DFT results

[rev-vdW-DF2] surface dissociation step CH3Br* + * → CH3* + Br* on Hf/N-terminated HfN(100) (remark: this method missed its lab check; no saddle, as the path falls straight to the products; a reactant or product has no intact minimum): energy of the proposed path's top relative to the gas-phase reactant = -0.71 eV
[RPBE//rev-vdW-DF2] SiH2I2* dissociation to SiH2I* + I* over Cl-precovered (10.3 nm⁻²), Si-terminated C54-TiSi2(111), periodic surface cell of 1.36 square nanometres (remark: the layer has a lower arrangement that the search missed; the barrier may be too high, as the path starts above the reactants' lowest state; the surface itself rearranges; counts from the reactant's rearranged layer; the top may be too high, as its layer is in a higher form than the reactant's; may include a further rebuilding of the surface; no saddle was found on the path): energy of the proposed path's top relative to the gas-phase reactant = 3.39 eV
[optB88-vdW//rev-vdW-DF2] Nb(CH3)3Cl–Cl bond-breaking step Nb(CH3)3Cl2* → Nb(CH3)3Cl* + Cl* on Si-terminated NbSi2(10-12) with 6.5 CH3 nm⁻² preadsorbed, periodic surface cell of 1.53 square nanometres (remark: the same calculation in rev-vdW-DF2 missed its lab check on clean surfaces' barriers; the barrier may be far too high, as the path may not begin at the reactant's lowest pose; the surface itself rearranges; the layer rearranges into a higher form than its reference, and a lower one may exist; may include a further rebuilding of the surface; no saddle was found on the path): energy of the proposed path's top relative to the gas-phase reactant = 1.29 eV
[optB88-vdW//rev-vdW-DF2] Al(C2H5)3* → Al(C2H5)2* + C2H5* on Cl-precovered, Al-terminated Al3Ti(110) (10.0 Cl/nm²), periodic surface cell of 1.4 square nanometres (remark: the same calculation in rev-vdW-DF2 missed its lab check on clean surfaces' barriers; the layer has a lower arrangement that the search missed; the surface itself rearranges; may include a further rebuilding of the surface; no saddle was found on the path): energy of the proposed path's top relative to the gas-phase reactant = -0.40 eV
[rev-vdW-DF2] reaction Co(CO)3(NO)* → Co(CO)2(NO)* + CO* on Co/Si-terminated CoSi(100) precovered with 12.8 H per nm², periodic surface cell of 1.17 square nanometres (remark: this method missed its lab check on clean surfaces' barriers; the layer rearranges into a higher form than its reference, and a lower one may exist; the barrier may be far too high, as the top wasn't joined to the reactant; no saddle, as the path falls straight to the products): energy of the proposed path's top relative to the gas-phase reactant = -0.43 eV
[RPBE//rev-vdW-DF2] I2* cracking to 2 atomic I* on a Ti5Si3(0001) slab with an Si/Ti mixed termination (remark: the program warned about an electronic state; no saddle was found on the path; a reactant or product has no intact minimum): energy of the proposed path's top relative to the gas-phase reactant = -1.94 eV
[r²SCAN+rVV10//rev-vdW-DF2] reaction Al(CH3)2Cl* → Al(CH3)2* + Cl* on Al/Ir-terminated IrAl(110) precovered with 7.8 Cl per nm², periodic surface cell of 1.02 square nanometres (remark: the same calculation in rev-vdW-DF2 missed its lab check on clean surfaces' barriers; the layer rearranges into a higher form than its reference, and a lower one may exist; no saddle was found on the path): energy of the proposed path's top relative to the gas-phase reactant = 1.63 eV
[RPBE//rev-vdW-DF2] the reaction H2O2* → 2 OH* on Mo(110) precovered with 10.7 O per nm², 1.12 nm² cell (remark: the layer has a lower arrangement that the search missed; any barrier to entering the layer is left out; no saddle, as the path falls straight to the products): energy of the proposed path's top relative to the gas-phase reactant = -0.01 eV
[r²SCAN+rVV10//rev-vdW-DF2] the reaction Al(CH3CH(CH2)CH3)I2* → AlI2* + CH3CH(CH2)CH3* on Al-terminated D023-ZrAl3(110) (remark: the same calculation in rev-vdW-DF2 missed its lab check; no saddle, as the path falls straight to the products; a reactant or product has no intact minimum): energy of the proposed path's top relative to the gas-phase reactant = -2.17 eV
[r²SCAN+rVV10//rev-vdW-DF2] the reaction AlH3(N(CH3)3)* → AlH3* + N(CH3)3* on Ru(0001) precovered with 13.8 Al per nm², 1.02 nm² cell (remark: the same calculation in rev-vdW-DF2 missed its lab check on clean surfaces' barriers; the surface itself rearranges; no saddle, as the path falls straight to the products; the top lies below the separated reactants or products): energy of the proposed path's top relative to the gas-phase reactant = -1.42 eV
[RPBE//rev-vdW-DF2] reaction Al(CH3CH(CH2)CH3)3* → Al(CH3CH(CH2)CH3)2* + CH3CH(CH2)CH3* on Al-terminated θ-CuAl2(001) precovered with 1.1 iPr-amd per nm², 1.83 nm² cell, iPr-amd: N,N'-diisopropylacetamidinate (remark: the layer rearranges into a higher form than its reference, and a lower one may exist; the barrier may be far too high, as the top wasn't joined to the reactant; any barrier to entering the layer is left out; no saddle, as the path falls straight to the products): energy of the proposed path's top relative to the gas-phase reactant = 2.92 eV
[optB88-vdW//rev-vdW-DF2] reaction Si2H6* → 2 SiH3* on Si-terminated TaSi2(10-12) precovered with 6.5 I per nm², periodic surface cell of 1.53 square nanometres (remark: the same calculation in rev-vdW-DF2 missed its lab check on clean surfaces' barriers; the surface itself rearranges; the layer rearranges into a higher form than its reference, and a lower one may exist; the search may have missed a lower arrangement of the layer; any barrier to entering the layer is left out; no saddle, and the path may rise further): energy of the proposed path's top relative to the gas-phase reactant = 1.47 eV
[optB88-vdW//rev-vdW-DF2] surface reaction Si2H6* → SiH3SiH2* + H* over NiSi(111) (Ni/Si termination) at an iPr-amd coverage of 1.3 per nm², 1.54 nm² cell, iPr-amd: N,N'-diisopropylacetamidinate (remark: the same calculation in rev-vdW-DF2 missed its lab check on clean surfaces' barriers; the layer rearranges into a higher form than its reference, and a lower one may exist; the barrier may be far too high, as the top wasn't joined to the reactant; any barrier to entering the layer is left out; no saddle, as the path falls straight to the products): energy of the proposed path's top relative to the gas-phase reactant = -0.10 eV